Calculated properties

## Cd3ZnSeTe3 (space group R3m), P substituting for Te (next to 1 Cd and 3 Zn), 1 in 12
r2SCAN results
a-axis lattice constant: 4.420 Å
unit-cell parameter c: 44.22 Å
average distance from the dopant site to its 4 nearest neighbors: 2.404 Å
per-atom volume change ΔV/V$_0$: -2.379 %

## magnesium hafnium oxide (Mg$_2$Hf$_3$O$_8$) (space group P6$_3$mc)
SevenNet-0 (machine-learned potential) results
C$_{44}$: 34.01 GPa
VRH Poisson's ratio: 0.303

## 3R-MoSe2 (space group R3m), sheet, 3 layers
HSE06 results
remark: doubtful
ionization potential: 5.39 eV

## copper hafnium phosphide (Cu$_2$HfP$_2$) (space group P$\bar{3}$m1), tellurium at the phosphorus position (TeP), 1 in 12
PBEsol results
a-axis lattice constant: 3.793 Å
unit-cell parameter c: 6.160 Å
average distance from the dopant site to its 7 nearest neighbors: 2.788 Å
per-atom volume change ΔV/V$_0$: 3.361 %

## InGa2Sb3 (space group Cm), neutral Ga-on-Sb antisite (next to 2 Ga and 2 In), 30-atom cell, from the pure elements
SCAN results
remark: doubtful: it includes the strain energy of another functional's geometry
formation energy E$_f$: 1.22 eV

## ZrTe$_2$ (zirconium ditelluride) (space group P$\bar{3}$m1), neutral native tellurium interstitial (Te$_\text{i}$), 27-atom cell
LDA results
density of states within about 0.4 eV of the Fermi energy: 0.446 states/eV per atom

## chalcopyrite CuGaS2 (space group I-42d), (110) surface, 9.5 Å film
PET-MAD-S 1.6+D3(BJ) (machine-learned potential) results
specific surface energy: 0.72 J/m²

## diamond cubic Si (space group Fd-3m), neutral Si interstitial, 32-atom cell, from the pure elements
LDA results
remark: doubtful: it includes the strain energy of another functional's geometry
formation energy E$_f$: 3.27 eV

## wurtzite indium(III) nitride, neutral indium vacancy (VIn), 36-atom cell, In-rich
PET-OMat-S (machine-learned potential) results
formation energy E$_f$: 6.08 eV

## Ru2GeSi (space group P21), (100) surface, 4.8 Å film
PBE results
remark: doubtful: it includes the strain energy of another functional's geometry
specific surface energy: 1.63 J/m²

## W3MoS4Te2Se2 (space group Pm)
r2SCAN+D3(BJ) results
electron band mass: 0.55 m₀

## HfNBr (space group Pmmn), sheet, 1 layer
PBE results
conduction band minimum below the vacuum level: 3.96 eV

## ZnSiO3 (space group C2/m), neutral Zn vacancy, 30-atom cell
PBEsol+D3 results
remark: doubtful: the moment doesn't fit the electron count, so bands are partly filled on this k-mesh
total spin magnetic moment of the cell: 1.849 Bohr magnetons
maximum site-projected spin moment: 0.347 Bohr magnetons

## MoWS$_2$Te$_2$ (space group Pm)
optB88-vdW results
computed band gap E$_g$: 0.00 eV

## GaAlP2 (space group R3m), neutral P vacancy (next to 1 Al and 3 Ga), 28-atom cell
PBEsol results
average outward breathing displacement of the defect's nearest neighbours: -0.212 Å
maximum atomic displacement in the host lattice: 0.345 Å

## scandium gallium nitride (Sc$_2$GaN$_3$) (space group P$\bar{3}$m1), (10$\bar{1}$0)-oriented surface, 10.9 Å film
PBE results
conduction band minimum below the vacuum level: 3.26 eV

## zinc-blende TiC (space group F-43m), (110) surface, 14.9 Å film
LAK results
conduction band minimum below the vacuum level: 3.29 eV

## Pb$_2$ZrTiO$_6$ (PZT 50/50) (space group Amm2), (010)-oriented surface, 16.0 Å film
r2SCAN results
conduction band minimum below the vacuum level: 2.81 eV

## GeIn2Te4 (space group R-3m)
optB88-vdW results
remark: doubtful: it includes the strain energy of another functional's geometry
enthalpy of formation: -0.21 eV/atom

## Al$_4$AsSb$_3$ (space group Cm)
SevenNet-0 (machine-learned potential) results
Θ$_D$ (elastic): 241.2 K

## wurtzite InAs (space group P63mc), (10-10) surface, 15.1 Å film
r2SCAN results
remark: doubtful: it includes the strain energy of another functional's geometry
specific surface energy: 0.50 J/m²
expt.: InAs (F-43m): surface energy 0.43 J/m² (single crystal, (110) face, indentation)

## iron nickel telluride (FeNiTe$_2$) (space group P$\bar{3}$m1), (11$\bar{2}$0)-oriented surface, 7.8 Å film
PBEsol results
remark: doubtful
average nearest-neighbor distance ⟨d$_{NN}$⟩: 2.478 Å
distance between the top and bottom atomic planes of the slab: 7.796 Å
minimum interatomic distance: 2.467 Å

## CrCdSTe (space group P3m1)
PBEsol results
density of states within about 0.2 eV of the Fermi energy: 0.559 states/eV per atom
⟨v$_F$⟩: 3.458 10⁵ m/s
degree of spin polarisation around E$_F$: 2.88 %
maximum site-projected spin moment: 2.989 Bohr magnetons

## Zn$_5$S$_3$Se$_2$ (space group Cm), neutral zinc vacancy (VZn) (site 5 of 5), 30-atom cell
PBE results
average outward breathing displacement of the defect's nearest neighbours: 0.023 Å
maximum atomic displacement in the host lattice: 0.109 Å

## Ti$_3$Nb$_3$Bi$_2$ intermetallic (space group R32), (10$\bar{1}$0)-oriented surface, 4.3 Å film
PBEsol results
density of states within about 0.2 eV of the Fermi energy: 1.132 states/eV per atom

## ZnSiN2 (space group P3m1), (11-20) surface, 4.6 Å film
HSE06@PBE results
ionization potential: 6.58 eV

## magnesium mercury zinc sulfide (MgHg$_2$ZnS$_4$) (space group Pmm2), arsenic at the sulfur position (AsS) (next to 4 Hg), 25% As
PBEsol results
remark: doubtful
total spin magnetic moment of the cell: 0.428 Bohr magnetons
maximum site-projected spin moment: 0.162 Bohr magnetons

## Ta$_2$NbAl$_9$ intermetallic (space group C2/m), (100)-oriented surface, 20.4 Å film
PET-OMat-S (machine-learned potential) results
specific surface energy: 1.62 J/m²

## magnesium zinc selenide (MgZnSe$_2$) (space group R3m), (11$\bar{2}$0)-oriented surface, 8.2 Å film
HSE06@PBE results
conduction band minimum below the vacuum level: 3.38 eV

## SnPbSeTe(11$\bar{2}$0) slab (space group R3m), 8.9 Å film
LDA results
conduction band minimum below the vacuum level: 3.98 eV

## Zn$_3$S$_2$Se(010) slab (space group Imm2), 11.6 Å film
r2SCAN results
ionization potential: 6.02 eV

## Ti5Te4 (space group I4/m), neutral Ti interstitial, 27-atom cell, Te-rich
PBE results
formation energy E$_f$: 2.88 eV